Calculated properties

Compound  Theory  Remark  log10 of an upper bound on the high-pressure rate constant in s⁻¹ at 200 °C  log10 of an upper bound on the high-pressure rate constant in s⁻¹ at 300 °C  log10 of an upper bound on the high-pressure rate constant in s⁻¹ at 400 °C
gas-phase reaction SiCl(NMe2)3 → SiCl(NMe2)2 + NMe2  a collision-limit estimate on PBE0-D3(BJ)  not checked against measurements  -22.6  -15.2  -10.0